MgGeN2 (P3m1), +1.5% uniaxial strain along [0001] by MACE-MPA-0 (machine-learned potential) -> E_strain 2.067 meV/atom, tension-positive uniaxial stress 3.531 GPa
CdVO3 (Cmcm), started as Cmc21 by r2SCAN -> density 4.307 g cm⁻³, avg. NN distance r_NN 1.867 angstrom, a 5.535 angstrom, b 11.09 angstrom, lattice parameter c 5.312 angstrom, minimum distance from Cd to any other atom 2.128 angstrom
BeLa2Sb2Te (P-6m2), at 3 GPa by rev-vdW-DF2 -> V/N 35.4 Å³/atom
Cu2InAlO4 (P-3m1) by PBEsol -> formation energy from the elements -1.52 eV/atom